DFT results

one-shot HSE06 on r2SCAN+rVV10 orbitals and geometries predicts that a slab model of the orthorhombic Pca21 HfO2 (111) surface (free-standing, 10 cation layers) (c-axis polarization, per 45 Å² cell: 1 extra OH⁻ on the positive side, 1 extra H⁺ on the negative side) (remark: not checked against measurements; sensitive to the arrangement of H; the k-mesh can miss a band edge) has an electron affinity (from the bulk band edge, polarization's positive face) of 1.72 eV and an electron affinity (from the bulk band edge, polarization's negative face) of 0.87 eV.

one-shot HSE06 on r2SCAN+rVV10 orbitals and geometries gives a freestanding Hf0.5Zr0.5O2 membrane with (201) faces and 12 cation layers, derived from the antipolar orthorhombic Pbca polymorph (indices in the a, b, c = 10.0, 5.2, 5.1 Å setting, Hf/Zr alternating plane by plane, adsorbate-free) (remark: not checked against measurements; the k-mesh can miss a band edge) an electron affinity (from the bulk band edge, mean of both faces) of 1.38 eV.